Simulation summary

Nb2VN3 (P63/mmc) / r2SCAN / volume 10 Å³/atom
HfCrSn2 (P4/nmm) / r2SCAN / volume 21 Å³/atom
AuCuGeSe3 (Iba2) / r2SCAN+rVV10 / volume 24 Å³/atom
Fe3Ge5Ni24 (Pm-3m) / r2SCAN / magnetic moment per atom 0.6 μ_B/atom
AlAsBeTe (R3m) / HSE06 / calculated smallest valence-to-conduction band separation at the same k-point 2.83 eV
Cs3RbPb2Sn2 (Cc) / r2SCAN+rVV10 / bulk modulus B_0 12 GPa
N2TiY2 (Cmm2) / PET-OMat, harmonic, on a structure that the potential relaxed and DFT didn't / wavenumber of the lowest-lying q = 0 optical phonon computed with an ML potential (negative for an unstable mode) 22 cm-1 / ML-potential frequency of the top Gamma-point phonon excluding the LO shift 618 cm-1 / lowest cell-doubling zone-boundary phonon frequency (MLIP, imaginary modes shown as negative) 11 cm-1 / frequency of the most unstable phonon mode with a machine-learned interatomic potential (negative, or 0 if all modes are stable) 0 cm-1 / phonon ω_max (MLIP) 625 cm-1 / average phonon frequency from a machine-learning interatomic potential 282 cm-1
BeCoMn2 (100) surface (P4_2/mnm) / r2SCAN / E_vac − E_F 4.3 eV
Fe6VW (Amm2) / OFR2 / largest atom-resolved magnetic moment 1.40 Bohr magnetons / magnetisation μ_0M 0.44 T / unsigned degree of spin polarisation at E_F 39 %
Ag2ZnCoS3 (Pm) / r2SCAN+rVV10 / volume 18 Å³/atom
CrRb2Se2 (Immm) / HSE06 / volume 31 Å³/atom
GeS7V2 (P-1) / r2SCAN+rVV10 / density ρ 3.10 g/cm³ / energy relative to competing phases 31 meV per atom / cohesive energy of the solid 4.28 eV/atom
Co4Lu3Tl3 (Cmmm), double counting: fixed, kelvin: 600 / PBEsol+DMFT at 600 K with a fixed double counting / magnetic-ion PDOS normalized to the total DOS at the poorer DMFT gap edge (0 when the gap is absent or determined by a wide band) 0.00 %
Fe8Nb3Zn (P3m1) / PBEsol / magnetic moment per atom 0.0 μ_B/atom
AlBaNaO3 (C2/c) / r2SCAN / shear modulus G 53 GPa / Young's modulus (Y) 135 GPa
Sb4Sr5V (R3) / r2SCAN / enthalpy of formation -1.1 eV/atom
Br4RbTl (110) surface (I4_1/a) / r2SCAN+rVV10 / γ_surf 0.2 J/m2
Ba4Zn3Fe2Si3O16 (P1) / r2SCAN / shear modulus G 33 GPa / Young's modulus (Y) 87 GPa
Zn2FeScO5 (P2/m) / r2SCAN+U / magnetic moment per atom 0.0 μ_B/atom
Fe3GaO6 (R-3) / r2SCAN+U / enthalpy of formation -1.8 eV/atom
Ni4P2Sc (211) surface (P4_2/mnm), without spin polarization / r2SCAN / E_vac − E_F 4.5 eV
SiP2O7 (P63/m) / r2SCAN / calculated bandgap 7.0 eV
Sr2N3H (I41md) / r2SCAN / bulk modulus B_0 65 GPa
CoGe3Pd5 (Amm2) / r2SCAN / density ρ 10.07 g/cm³ / energy relative to competing phases 66 meV per atom / cohesive energy of the solid 4.48 eV/atom / electronic DOS g(E_F) 0.17 per eV per atom